## a-InGaO (In:Ga = 1:1), Ga atom (bonded to 4 O; 3.12 Å from the defect) at an O vacancy holding two H (charge 0; as two H on metals; the missing O was bonded to 2 In and 1 Ga; nearest metals Ga at 1.9 Å, In at 2.1 Å, In at 2.2 Å, Ga at 3.6 Å and In at 3.7 Å)
r2SCAN results
remark: not checked against measurements; a learned potential made the glass; with the core hole its sign may differ
initial-state Ga 1s binding-energy shift (relative to its element's mean in the defect-free film): -0.30 eV
initial-state Ga 1s binding-energy shift (relative to the same atom without the defect): -0.06 eV

## amorphous In-Ga-Zn-O (In:Ga:Zn = 3:2:1), O atom (bonded to 2 In, 1 Ga and 1 Zn at 1.87 to 2.22 Å), defect-free, quenched sample 2
LAK on r²SCAN geometries results
remark: such values missed their lab check; a learned potential made the glass
quadrupole coupling C_Q of ¹⁷O: -1.23 MHz

## ZrN [Fm-3m], Pt on Zr's site, rich limits set by the pure elements or spontaneous vacancies, ignoring other compounds
RPBE on r²SCAN geometries results
remark: not checked against measurements
solution energy (Zr-rich, Pt from bulk Pt): 4.58 eV
solution energy (N-rich, Pt from bulk Pt): 2.61 eV

## Zn and Ti co-doped wurtzite GaN (12.5% and 12.5% of cation sites, respectively), stress-free, one quasi-random Ga36Zn6Ti6N48 cell
r2SCAN results
remark: not checked against measurements
electromechanical coupling kt²: 2.1 %